DFT results

α-cristobalite SiO2(101) surface with 4.9 single silanol groups per nm², band of the bend of OH bonded to Si (mixed with the Si-O stretch of OH bonded to Si; one mode per cell) at the reacting site before the step O-HfCl3* + MeOH → O-HfCl2(OMe)* + HCl (earlier: HfCl4 binds at O-H and loses Cl as HCl), computational cell 1.6 nm² in area; GGA-PBEsol (remark: not checked against measurements; rough, from few k-points); infrared intensity (per cell, summed over both in-plane directions): 210 km/mol
β-Si3N4(0001) (OH: 6.0 nm⁻², NH: 6.0 nm⁻²), band of the N-H stretch of hydrogen-bonded NH bonded to two Si (one mode per cell) at the reacting site before the step O-H* + SiMe3(NMe2) → O-SiMe3* + HNMe2, computational cell 1.5 nm² in area; rev-vdW-DF2 (remark: not checked against measurements); infrared intensity (per cell, field normal to the surface): 10 km/mol
silicon (100)-(2×1) surface with one NH2 group and one hydrogen atom per dimer and the groups lined up on one side of the row, band of the Si-N stretch of NH bonded to Mo and Si (mixed with the Mo-N stretch of NH bonded to Mo and Si; the higher in wavenumber of 2 such; one mode per cell) at the reacting site after the step N-H* + MoO2Cl2 → N-MoO2Cl* + HCl, computational cell 1.2 nm² in area; r2SCAN+rVV10 (remark: not checked against measurements; the product may have lower forms); infrared intensity (per cell, field normal to the surface): 70 km/mol
hydroxylated α-Al2O3(0001) (15.3 bridging OH/nm²), band of the C-C stretch of CH bonded to two C and Hf (mixed with the bend of CH bonded to two C and Hf; C-C stretch of CH3 bonded to C; the highest in wavenumber of 4 such; one mode per cell) at the reacting site after the step O-H* + Hf(MeCp)2Me(OMe) → O-Hf(MeCp)2(OMe)* + CH4, computational cell 1.4 nm² in area; GGA-PBEsol (remark: not checked against measurements; the product may have lower forms); infrared intensity (per cell, field normal to the surface): 0.0 km/mol
AlN(10-10), with one NH2 on each top Al and one H on each top N, band of the scissor of NH2 bonded to Al (the lower in wavenumber of 2 such; 2 modes per cell) at the reacting site after the step N-H* + N-Hf(NH2)3* → (N)2Hf(NH2)2* + NH3 (earlier: HfCl4 binds at N-H and loses Cl as HCl, then NH3 replaces the grafted group's Cl with NH2, releasing HCl (three times)), 0.9 nm² cell; GGA-PBEsol (remark: not checked against measurements; the product may have lower forms); infrared intensity (per cell, field normal to the surface): 36 km/mol
Ge(001)-(2×1):H surface (termination intact outside the sites involved), band of the antisymmetric stretch of H bonded to B and Ge (mixed with the symmetric stretch of H bonded to B and Ge; one mode per cell) at the reacting site after the step B2H6(g) → BH3* + BH3(g) (at the two atoms of one dimer (bare Ge and bare Ge)), computational cell 2.6 nm² in area; GGA-PBEsol (remark: not checked against measurements; the product may have lower forms); infrared intensity (per cell, field normal to the surface): 2.0 km/mol
OH-terminated amorphous InGaZnO4 (6.9 OH nm⁻²), band of the bend of OH bonded to Ga and Mo (one mode per cell) at the reacting site before the step O-H* + O-MoO2Cl* → (O)2MoO2* + HCl (earlier: MoO2Cl2 binds at O-H and loses Cl as HCl), computational cell 1.2 nm² in area; r2SCAN+rVV10 (remark: not checked against measurements; one small patch, and a learned potential made the glass); infrared intensity (per cell, field normal to the surface): 2.5 km/mol
pristine Ru(0001) slab, band of the W-F stretch of F bonded to Ru and W (2 modes per cell) at the reacting site after the step WF4* → WF3* + F* (earlier: WF6 dissociates at its bond to F, then the fragment gives F to the face), computational cell 1.0 nm² in area; r2SCAN+rVV10 (remark: not checked against measurements; the product may have lower forms); infrared intensity (per cell, field normal to the surface): 1.9 km/mol
hydroxylated monoclinic ZrO2(-111), with 4.5 bridging OH per nm², band of the Zr-O stretch of O bonded to Hf and Zr (mixed with the antisymmetric Zr-O stretch of O bonded to Hf and three Zr; the lower in wavenumber of 2 such; one mode per cell) at the reacting site after the step O-H* + O-HfCl3* → (O)2HfCl2* + HCl (earlier: HfCl4 binds at O-H and loses Cl as HCl), 1.3 nm² cell; rev-vdW-DF2 (remark: not checked against measurements; the product may have lower forms; less sure, as it couples to atoms that were held); infrared intensity (per cell, field normal to the surface): 8.4 km/mol
pristine Ir(111) slab, band of the twist of CH2 bonded to C and Ir (mixed with the rock of CH3 bonded to C; one mode per cell) at the reacting site after the step ZnEt* → Zn* + Et* (earlier: ZnEt2 dissociates at its bond to Et), computational cell 1.0 nm² in area; GGA-PBEsol (remark: not checked against measurements; the product may have lower forms); infrared intensity (per cell, field normal to the surface): 0.0 km/mol
(-111) facet of monoclinic HfO2 hydroxylated to 2.3 terminal and 2.3 bridging OH sites per nm², band of the symmetric Ru-C stretch of CH bonded to two C and Ru (one mode per cell) at the reacting site after the step O-H* + RuCp2 → O-Ru(C5H5)* + CpH, computational cell 1.3 nm² in area; r2SCAN+rVV10 (remark: not checked against measurements; the product may have lower forms); infrared intensity (per cell, field normal to the surface): 6.0 km/mol
bare Mo(110), band of the C-C stretch of CH3 bonded to C (2 modes per cell) at the reacting site after the step ZnEt2 → ZnEt* + Et*, 1.1 nm² cell; rev-vdW-DF2 (remark: not checked against measurements; the product may have lower forms); infrared intensity (per cell, field normal to the surface): 1.0 km/mol
hydroxyl-bearing (111) face of In2O3 (bixbyite structure) with 3.4 OH per nm² in bridging sites, band of the bend of OH bonded to Hf and In (mixed with the Hf-O stretch of OH bonded to Hf and In; the lower in wavenumber of 2 such; one mode per cell) at the reacting site after the step O-H* + HfCl4 → O-HfCl3* + HCl, computational cell 1.8 nm² in area; r2SCAN+rVV10 (remark: not checked against measurements; the product may have lower forms); infrared intensity (per cell, field normal to the surface): 0.1 km/mol
zinc-blende ZnS(110), with one H2S for each top Zn, a third of them split into SH and H, band of the bend of SH bonded to three Zn (the lower in wavenumber of 2 such; one mode per cell) at the reacting site after the step S-H* + HfCl4 → S-HfCl3* + HCl, 1.2 nm² cell; GGA-PBEsol (remark: not checked against measurements; the product may have lower forms; less sure, as it couples to atoms that were held; rough, from few k-points); infrared intensity (per cell, summed over both in-plane directions): 130 km/mol
pristine Ta(110) slab, band of the bend of CH bonded to two C and two Ta (the 2nd highest in wavenumber of 9 such; 2 modes per cell) at the reacting site after the step RuCp2 → Ru(C5H5)* + C5H5*, computational cell 1.2 nm² in area; r2SCAN+rVV10 (remark: not checked against measurements; the product may have lower forms); infrared intensity (per cell, field normal to the surface): 0.0 km/mol
bare W(110), band of the skeletal bend at C bonded to three C and Ru (the 3rd highest in wavenumber of 3 such; 2 modes per cell) at the reacting site after the step Ru(dmbd)(CO)3 → Ru(dmbd)(CO)2* + CO* (dmbd = 2,3-dimethylbutadiene), 1.1 nm² cell; rev-vdW-DF2 (remark: not checked against measurements; the product may have lower forms); infrared intensity (per cell, field normal to the surface): 1.1 km/mol
hydroxylated MgO(111) at a bridging-OH coverage of 13.1 per nm², band of the bend of OH bonded to three Mg (mixed with the bend of OH bonded to Hf and three Mg; the 4th highest in wavenumber of 4 such; 6 modes per cell) at the reacting site after the step O-H* + Hf(NMe2)4 → O-Hf(NMe2)3* + HNMe2, computational cell 0.9 nm² in area; GGA-PBEsol (remark: not checked against measurements; the product may have lower forms; less sure, as it couples to atoms that were held); infrared intensity (per cell, field normal to the surface): 24 km/mol